Simulation summary

| Compound | System | Method | Remark | Result |
|---|---|---|---|---|
| a-InGaZnO4 obtained at a quenching rate of 270 K ps⁻¹ | O atom (bonded to 2 In and 2 Zn; 3.40 Å from the defect) at an O vacancy (charge 0; the missing O was bonded to 2 In and 1 Zn; nearest metals Zn at 1.7 Å, In at 1.8 Å, In at 2.3 Å, Ga at 3.2 Å and Ga at 3.2 Å) | DFT (r2SCAN) | not checked against measurements; a learned potential made the glass; with the core hole its sign may differ | initial-state O 1s binding-energy shift (relative to its element's mean in the defect-free film) -0.15 eV; initial-state O 1s binding-energy shift (relative to the same atom without the defect) 0.10 eV |
| amorphous In2O3 | O atom (bonded to 3 In; 3.63 Å from the defect) at an O vacancy holding one H (charge +1; as H on metal; the missing O was bonded to 3 In; nearest metals In at 1.9 Å, In at 2.3 Å, In at 2.4 Å, In at 3.4 Å and In at 4.0 Å) | DFT (r2SCAN) | not checked against measurements; a learned potential made the glass; without the cell's charged background, about 0.2 eV higher per unit of positive charge; with the core hole its sign may differ | initial-state O 1s binding-energy shift (relative to its element's mean in the defect-free film) -0.05 eV; initial-state O 1s binding-energy shift (relative to the same atom without the defect) 0.00 eV |
| non-crystalline Ga-Zn oxide of metal composition Ga:Zn = 5:1 | O atom (bonded to 3 Ga; 2.51 Å from the defect) at interstitial H (charge -1; as H on metal; nearest metals Ga at 1.7 Å, Ga at 2.0 Å, Ga at 2.2 Å, Ga at 2.7 Å and Ga at 2.9 Å) | DFT (r2SCAN) | not checked against measurements; a learned potential made the glass; usually not the lowest form at this charge; without the cell's charged background, about 0.2 eV higher per unit of positive charge; with the core hole its sign may differ | initial-state O 1s binding-energy shift (relative to its element's mean in the defect-free film) -0.43 eV; initial-state O 1s binding-energy shift (relative to the same atom without the defect) -0.04 eV |
| non-crystalline In-Zn oxide of metal composition In:Zn = 5:1 | O atom (bonded to 4 In; 2.64 Å from the defect) at interstitial H (charge -1; as H on metal; nearest metals In at 1.9 Å, In at 2.0 Å, In at 2.7 Å, In at 2.9 Å and In at 3.4 Å) | DFT (r2SCAN) | not checked against measurements; a learned potential made the glass; usually not the lowest form at this charge; includes a lasting rearrangement of the glass; without the cell's charged background, about 0.2 eV higher per unit of positive charge; with the core hole its sign may differ | initial-state O 1s binding-energy shift (relative to its element's mean in the defect-free film) -0.14 eV; initial-state O 1s binding-energy shift (relative to the same atom without the defect) -0.20 eV |
| amorphous In-Ga-Zn oxide (In:Ga:Zn = 1:3:2) | O atom (bonded to 2 Ga and 2 Zn; to 1 In and 2 Zn without the defect; 2.82 Å from the defect) at interstitial H (charge -1; as H on metal; nearest metals In at 1.8 Å, Zn at 2.2 Å, Zn at 2.9 Å, Zn at 2.9 Å and Ga at 3.1 Å) | DFT (r2SCAN) | not checked against measurements; a learned potential made the glass; usually not the lowest form at this charge; includes a lasting rearrangement of the glass; without the cell's charged background, about 0.2 eV higher per unit of positive charge; with the core hole its sign may differ | initial-state O 1s binding-energy shift (relative to its element's mean in the defect-free film) -0.41 eV; initial-state O 1s binding-energy shift (relative to the same atom without the defect) 0.21 eV |
| non-crystalline In–Ga–Zn oxide with [In]:[Ga]:[Zn] = 1:3:6 | O atom (bonded to 1 In and 3 Zn; 3.28 Å from the defect) at an O vacancy (charge 0; the missing O was bonded to 1 Ga and 3 Zn; nearest metals Zn at 1.4 Å, Zn at 1.6 Å, Zn at 2.0 Å, Ga at 2.5 Å and Zn at 2.9 Å) | DFT (r2SCAN) | not checked against measurements; a learned potential made the glass; with the core hole its sign may differ | initial-state O 1s binding-energy shift (relative to its element's mean in the defect-free film) -0.21 eV; initial-state O 1s binding-energy shift (relative to the same atom without the defect) -0.41 eV |
| non-crystalline In–Ga–Zn oxide with [In]:[Ga]:[Zn] = 5:1:3 | O atom (bonded to 1 In, 1 Ga and 2 Zn; 2.81 Å from the defect) at an O vacancy holding one H (charge -1; as H on metal; the missing O was bonded to 2 In, 1 Ga and 1 Zn; nearest metals In at 1.8 Å, In at 1.9 Å, In at 2.7 Å, In at 3.3 Å and Ga at 3.6 Å) | DFT (r2SCAN) | not checked against measurements; a learned potential made the glass; it may ionize in a larger cell; metals trap two of the electrons, and in HSE06 such forms are almost never as stable as charge +1; without the cell's charged background, about 0.2 eV higher per unit of positive charge; with the core hole its sign may differ | initial-state O 1s binding-energy shift (relative to its element's mean in the defect-free film) 0.39 eV; initial-state O 1s binding-energy shift (relative to the same atom without the defect) 0.12 eV |
| amorphous In-Ga-Zn oxide (In:Ga:Zn = 3:1:2) | O atom (bonded to 4 In; 3.99 Å from the defect) at an O vacancy (charge 0; the missing O was bonded to 2 In and 1 Ga; nearest metals In at 1.5 Å, In at 1.6 Å, Ga at 2.9 Å, Ga at 3.1 Å and In at 3.4 Å) | DFT (r2SCAN) | not checked against measurements; a learned potential made the glass; it may ionize in a larger cell; includes a lasting rearrangement of the glass; with the core hole its sign may differ | initial-state O 1s binding-energy shift (relative to its element's mean in the defect-free film) -0.03 eV; initial-state O 1s binding-energy shift (relative to the same atom without the defect) -0.34 eV |
| non-crystalline In-Ga oxide of metal composition In:Ga = 1:1 | O atom (bonded to 3 Ga; 3.28 Å from the defect) at interstitial H (charge -1; as a hydroxyl; nearest metals In at 2.4 Å, Ga at 2.5 Å, In at 2.5 Å, In at 2.7 Å and Ga at 3.0 Å) | DFT (r2SCAN) | not checked against measurements; a learned potential made the glass; metals trap two of the electrons, and in HSE06 such forms are almost never as stable as charge +1; includes a lasting rearrangement of the glass; without the cell's charged background, about 0.2 eV higher per unit of positive charge; with the core hole its sign may differ | initial-state O 1s binding-energy shift (relative to its element's mean in the defect-free film) 0.65 eV; initial-state O 1s binding-energy shift (relative to the same atom without the defect) -0.20 eV |
| non-crystalline In–Ga–Zn oxide with [In]:[Ga]:[Zn] = 2:2:1 | O atom (bonded to 2 In and 1 Ga; 2.87 Å from the defect) at interstitial H (charge +1; as a hydroxyl; nearest metals Ga at 2.4 Å, In at 2.5 Å, Ga at 2.5 Å, Zn at 2.6 Å and Ga at 2.9 Å) | DFT (r2SCAN) | not checked against measurements; a learned potential made the glass; without the cell's charged background, about 0.2 eV higher per unit of positive charge; with the core hole its sign may differ | initial-state O 1s binding-energy shift (relative to its element's mean in the defect-free film) 0.04 eV; initial-state O 1s binding-energy shift (relative to the same atom without the defect) 0.06 eV |
| non-crystalline In-Ga oxide of metal composition In:Ga = 2:1 | O atom (bonded to 4 In; to 3 In without the defect; 2.77 Å from the defect) at interstitial H (charge -1; as H on metal; nearest metals In at 1.9 Å, Ga at 2.4 Å, In at 2.6 Å, Ga at 2.9 Å and In at 3.0 Å) | DFT (r2SCAN) | not checked against measurements; a learned potential made the glass; usually not the lowest form at this charge; without the cell's charged background, about 0.2 eV higher per unit of positive charge; with the core hole its sign may differ | initial-state O 1s binding-energy shift (relative to its element's mean in the defect-free film) 0.47 eV; initial-state O 1s binding-energy shift (relative to the same atom without the defect) 0.16 eV |
| amorphous In-Zn oxide (In:Zn = 1:5) | O atom (bonded to 4 Zn; 3.43 Å from the defect) (the higher in shift of 2 such) at an O vacancy (charge +2; the missing O was bonded to 4 Zn; nearest metals Zn at 1.9 Å, Zn at 2.0 Å, Zn at 2.1 Å, Zn at 2.5 Å and Zn at 2.9 Å) | DFT (r2SCAN) | not checked against measurements; a learned potential made the glass; without the cell's charged background, about 0.2 eV higher per unit of positive charge; with the core hole its sign may differ | initial-state O 1s binding-energy shift (relative to its element's mean in the defect-free film) 0.43 eV; initial-state O 1s binding-energy shift (relative to the same atom without the defect) 0.18 eV |
| non-crystalline In–Ga–Zn oxide with [In]:[Ga]:[Zn] = 1:1:2 | O atom (bonded to 1 In, 1 Ga and 1 Zn; 3.79 Å from the defect) at interstitial H (charge +1; as a hydroxyl; nearest metals Ga at 2.4 Å, Zn at 2.5 Å, Ga at 3.2 Å, In at 3.3 Å and In at 3.6 Å) | DFT (r2SCAN) | not checked against measurements; a learned potential made the glass; without the cell's charged background, about 0.2 eV higher per unit of positive charge; with the core hole its sign may differ | initial-state O 1s binding-energy shift (relative to its element's mean in the defect-free film) -0.40 eV; initial-state O 1s binding-energy shift (relative to the same atom without the defect) 0.01 eV |
| non-crystalline In-Zn oxide of metal composition In:Zn = 2:1 | O atom (bonded to 4 In; 2.57 Å from the defect) at interstitial H (charge -1; as a hydroxyl; nearest metals In at 2.3 Å, Zn at 2.3 Å, In at 2.4 Å, In at 2.5 Å and In at 2.9 Å) | DFT (r2SCAN) | not checked against measurements; a learned potential made the glass; it may ionize in a larger cell; metals trap two of the electrons, and in HSE06 such forms are almost never as stable as charge +1; includes a lasting rearrangement of the glass; without the cell's charged background, about 0.2 eV higher per unit of positive charge; with the core hole its sign may differ | initial-state O 1s binding-energy shift (relative to its element's mean in the defect-free film) -0.53 eV; initial-state O 1s binding-energy shift (relative to the same atom without the defect) 0.13 eV |
| (001)Si/SiO2 structure (model no. 3) | model's only O atom bonded to one H and one Si in the amorphous SiO2 in a stack | PBEsol on HSE06 geometries | atoms' shifts narrowly missed their lab check; one small model of the interface | initial-state O 1s binding-energy shift (relative to the mean line inside the amorphous SiO2) -0.60 eV |
| non-crystalline In–Ga–Zn oxide with [In]:[Ga]:[Zn] = 1:4:1 | O atom (bonded to 2 In and 1 Ga; 3.33 Å from the defect) at an O vacancy (charge +2; the missing O was bonded to 1 In and 2 Ga; nearest metals Ga at 2.6 Å, In at 2.7 Å, Ga at 3.1 Å, Ga at 3.3 Å and Zn at 3.4 Å) | DFT (r2SCAN) | not checked against measurements; a learned potential made the glass; includes a lasting rearrangement of the glass; without the cell's charged background, about 0.2 eV higher per unit of positive charge; with the core hole its sign may differ | initial-state O 1s binding-energy shift (relative to its element's mean in the defect-free film) 0.27 eV; initial-state O 1s binding-energy shift (relative to the same atom without the defect) 0.19 eV |
| amorphous Ga-Zn oxide (Ga:Zn = 1:2) | O atom (bonded to 2 Ga and 1 Zn; 2.91 Å from the defect) at an O vacancy holding one H (charge +1; as H on metal; the missing O was bonded to 2 Ga and 2 Zn; nearest metals Ga at 1.7 Å, Zn at 2.5 Å, Zn at 2.7 Å, Zn at 3.4 Å and Ga at 3.6 Å) | DFT (r2SCAN) | not checked against measurements; a learned potential made the glass; includes a lasting rearrangement of the glass; without the cell's charged background, about 0.2 eV higher per unit of positive charge; with the core hole its sign may differ | initial-state O 1s binding-energy shift (relative to its element's mean in the defect-free film) 0.13 eV; initial-state O 1s binding-energy shift (relative to the same atom without the defect) -0.33 eV |
| amorphous In-Ga oxide (In:Ga = 1:2) | O atom (bonded to 1 In and 2 Ga; 2.56 Å from the defect) at an O vacancy (charge +2; the missing O was bonded to 1 In and 2 Ga; nearest metals Ga at 1.8 Å, Ga at 2.2 Å, In at 2.7 Å, Ga at 3.5 Å and Ga at 3.5 Å) | DFT (r2SCAN) | not checked against measurements; a learned potential made the glass; includes a lasting rearrangement of the glass; without the cell's charged background, about 0.2 eV higher per unit of positive charge; with the core hole its sign may differ | initial-state O 1s binding-energy shift (relative to its element's mean in the defect-free film) 0.15 eV; initial-state O 1s binding-energy shift (relative to the same atom without the defect) -0.17 eV |
| non-crystalline In–Ga–Zn oxide with [In]:[Ga]:[Zn] = 2:3:1 | O atom (bonded to 1 In, 2 Ga and 1 Zn; to 1 In and 2 Ga without the defect; 3.86 Å from the defect) at interstitial H (charge -1; as H on metal; nearest metals Zn at 1.6 Å, Ga at 1.9 Å, Zn at 2.3 Å, Ga at 2.8 Å and Ga at 3.0 Å) | DFT (r2SCAN) | not checked against measurements; a learned potential made the glass; usually not the lowest form at this charge; without the cell's charged background, about 0.2 eV higher per unit of positive charge; with the core hole its sign may differ | initial-state O 1s binding-energy shift (relative to its element's mean in the defect-free film) 0.37 eV; initial-state O 1s binding-energy shift (relative to the same atom without the defect) -0.10 eV |
| non-crystalline In-Ga oxide of metal composition In:Ga = 1:5 | O atom (bonded to 3 Ga; 2.70 Å from the defect) at interstitial H (charge +1; as a hydroxyl; nearest metals Ga at 2.3 Å, Ga at 2.6 Å, Ga at 2.6 Å, Ga at 2.7 Å and Ga at 2.9 Å) | DFT (r2SCAN) | not checked against measurements; a learned potential made the glass; without the cell's charged background, about 0.2 eV higher per unit of positive charge; with the core hole its sign may differ | initial-state O 1s binding-energy shift (relative to its element's mean in the defect-free film) -0.05 eV; initial-state O 1s binding-energy shift (relative to the same atom without the defect) 0.07 eV |
| non-crystalline In–Ga–Zn oxide with [In]:[Ga]:[Zn] = 2:1:1 | O atom (bonded to 2 In and 1 Ga; 2.84 Å from the defect) at an O vacancy holding one H (charge -1; as H on metal; the missing O was bonded to 2 In and 1 Ga; nearest metals Ga at 1.5 Å, In at 1.7 Å, In at 2.3 Å, Ga at 3.8 Å and In at 3.9 Å) | DFT (r2SCAN) | not checked against measurements; a learned potential made the glass; metals trap two of the electrons, and in HSE06 such forms are almost never as stable as charge +1; without the cell's charged background, about 0.2 eV higher per unit of positive charge; with the core hole its sign may differ | initial-state O 1s binding-energy shift (relative to its element's mean in the defect-free film) -0.27 eV; initial-state O 1s binding-energy shift (relative to the same atom without the defect) -0.06 eV |
| non-crystalline In–Ga–Zn oxide with [In]:[Ga]:[Zn] = 1:2:1 | O atom (bonded to 3 Ga; 3.01 Å from the defect) at interstitial H (charge -1; as H on metal; nearest metals In at 1.8 Å, In at 2.6 Å, In at 3.2 Å, In at 3.4 Å and Ga at 3.4 Å) | DFT (r2SCAN) | not checked against measurements; a learned potential made the glass; usually not the lowest form at this charge; without the cell's charged background, about 0.2 eV higher per unit of positive charge; with the core hole its sign may differ | initial-state O 1s binding-energy shift (relative to its element's mean in the defect-free film) 0.78 eV; initial-state O 1s binding-energy shift (relative to the same atom without the defect) -0.04 eV |
| amorphous Ga2O3 | O atom (bonded to 3 Ga; 2.80 Å from the defect) at an O vacancy (charge 0; the missing O was bonded to 3 Ga; nearest metals Ga at 1.5 Å, Ga at 1.7 Å, Ga at 2.2 Å, Ga at 3.3 Å and Ga at 3.5 Å) | DFT (r2SCAN) | not checked against measurements; a learned potential made the glass; with the core hole its sign may differ | initial-state O 1s binding-energy shift (relative to its element's mean in the defect-free film) 0.56 eV; initial-state O 1s binding-energy shift (relative to the same atom without the defect) 0.21 eV |
| non-crystalline In-Zn oxide of metal composition In:Zn = 1:3 | O atom (bonded to 1 In and 3 Zn; 2.87 Å from the defect) at an O vacancy holding one H (charge -1; as H on metal; the missing O was bonded to 3 In and 1 Zn; nearest metals In at 1.7 Å, Zn at 2.0 Å, Zn at 2.2 Å, Zn at 2.7 Å and Zn at 3.0 Å) | DFT (r2SCAN) | not checked against measurements; a learned potential made the glass; it may ionize in a larger cell; metals trap two of the electrons, and in HSE06 such forms are almost never as stable as charge +1; without the cell's charged background, about 0.2 eV higher per unit of positive charge; with the core hole its sign may differ | initial-state O 1s binding-energy shift (relative to its element's mean in the defect-free film) 0.10 eV; initial-state O 1s binding-energy shift (relative to the same atom without the defect) -0.05 eV |
| non-crystalline In-Zn oxide of metal composition In:Zn = 1:1 | O atom (bonded to 2 In and 2 Zn; 3.46 Å from the defect) at interstitial H (charge +1; as a hydroxyl; nearest metals Zn at 2.5 Å, Zn at 2.5 Å, In at 2.8 Å, In at 2.9 Å and In at 3.1 Å) | DFT (r2SCAN) | not checked against measurements; a learned potential made the glass; without the cell's charged background, about 0.2 eV higher per unit of positive charge; with the core hole its sign may differ | initial-state O 1s binding-energy shift (relative to its element's mean in the defect-free film) 0.67 eV; initial-state O 1s binding-energy shift (relative to the same atom without the defect) 0.28 eV |
| amorphous In-Ga-Zn oxide (In:Ga:Zn = 2:1:3) | O atom (bonded to 3 Zn; 3.28 Å from the defect) at an O vacancy holding two H (charge 0; as two H on metals; the missing O was bonded to 1 In, 1 Ga and 2 Zn; nearest metals Ga at 1.9 Å, Zn at 2.1 Å, Zn at 2.1 Å, In at 2.4 Å and Zn at 3.3 Å) | DFT (r2SCAN) | not checked against measurements; a learned potential made the glass; with the core hole its sign may differ | initial-state O 1s binding-energy shift (relative to its element's mean in the defect-free film) -0.16 eV; initial-state O 1s binding-energy shift (relative to the same atom without the defect) -0.01 eV |
| non-crystalline In–Ga–Zn oxide with [In]:[Ga]:[Zn] = 4:2:3 | O atom (bonded to 3 In; 2.94 Å from the defect) at an O vacancy holding one H (charge -1; as H on metal; the missing O was bonded to 1 In, 1 Ga and 2 Zn; nearest metals In at 1.4 Å, In at 2.1 Å, In at 2.1 Å, Zn at 3.0 Å and Ga at 3.4 Å) | DFT (r2SCAN) | not checked against measurements; a learned potential made the glass; metals trap two of the electrons, and in HSE06 such forms are almost never as stable as charge +1; without the cell's charged background, about 0.2 eV higher per unit of positive charge; with the core hole its sign may differ | initial-state O 1s binding-energy shift (relative to its element's mean in the defect-free film) -0.39 eV; initial-state O 1s binding-energy shift (relative to the same atom without the defect) -0.09 eV |
| non-crystalline In–Ga–Zn oxide with [In]:[Ga]:[Zn] = 3:2:1 | O atom (neighbours Ga at 1.83 Å (which has 4 O), Ga at 1.88 Å (4 O), Ga at 1.92 Å (5 O); 2.4 Å from the defect) at an O vacancy (charge 0; the missing O was bonded to 2 In and 2 Ga; nearest metals In at 1.9 Å, Ga at 2.2 Å, In at 2.3 Å, Ga at 2.4 Å and In at 2.9 Å) | DFT (r2SCAN) | not checked against measurements; a learned potential made the glass; with the core hole its sign may differ | initial-state O 1s binding-energy shift (relative to its element's mean in the defect-free film) 0.58 eV; initial-state O 1s binding-energy shift (relative to the same atom without the defect) 0.36 eV |
| non-crystalline In–Ga–Zn oxide with [In]:[Ga]:[Zn] = 5:1:6 | O atom (bonded to 4 Zn; 2.38 Å from the defect) at interstitial H (charge +1; as a hydroxyl; nearest metals Zn at 2.6 Å, Zn at 2.6 Å, In at 2.6 Å, Zn at 2.8 Å and Zn at 2.8 Å) | DFT (r2SCAN) | not checked against measurements; a learned potential made the glass; includes a lasting rearrangement of the glass; without the cell's charged background, about 0.2 eV higher per unit of positive charge; with the core hole its sign may differ | initial-state O 1s binding-energy shift (relative to its element's mean in the defect-free film) -0.02 eV; initial-state O 1s binding-energy shift (relative to the same atom without the defect) 0.46 eV |
| amorphous In-Ga-Zn oxide (In:Ga:Zn = 4:1:1) | O atom (bonded to 2 In and 1 Ga; 3.20 Å from the defect) at interstitial H (charge -1; as H on metal; nearest metals In at 1.9 Å, In at 2.0 Å, Ga at 2.8 Å, In at 3.0 Å and In at 3.1 Å) | DFT (r2SCAN) | not checked against measurements; a learned potential made the glass; usually not the lowest form at this charge; without the cell's charged background, about 0.2 eV higher per unit of positive charge; with the core hole its sign may differ | initial-state O 1s binding-energy shift (relative to its element's mean in the defect-free film) 0.01 eV; initial-state O 1s binding-energy shift (relative to the same atom without the defect) -0.01 eV |
| non-crystalline Ga-Zn oxide of metal composition Ga:Zn = 2:1 | O atom (bonded to 2 Ga and 1 Zn; 3.06 Å from the defect) at an O vacancy holding two H (charge 0; as two H on metals; the missing O was bonded to 3 Ga; nearest metals Ga at 1.6 Å, Ga at 2.2 Å, Ga at 3.1 Å, Zn at 3.2 Å and Ga at 3.3 Å) | DFT (r2SCAN) | not checked against measurements; a learned potential made the glass; with the core hole its sign may differ | initial-state O 1s binding-energy shift (relative to its element's mean in the defect-free film) 0.03 eV; initial-state O 1s binding-energy shift (relative to the same atom without the defect) 0.06 eV |
| non-crystalline In-Ga oxide of metal composition In:Ga = 3:1 | O atom (bonded to 3 In; to 4 In without the defect; 3.52 Å from the defect) at interstitial H (charge -1; as H on metal; nearest metals In at 1.9 Å, In at 2.0 Å, Ga at 3.0 Å, In at 3.1 Å and In at 3.4 Å) | DFT (r2SCAN) | not checked against measurements; a learned potential made the glass; usually not the lowest form at this charge; includes a lasting rearrangement of the glass; without the cell's charged background, about 0.2 eV higher per unit of positive charge; with the core hole its sign may differ | initial-state O 1s binding-energy shift (relative to its element's mean in the defect-free film) -0.07 eV; initial-state O 1s binding-energy shift (relative to the same atom without the defect) 0.12 eV |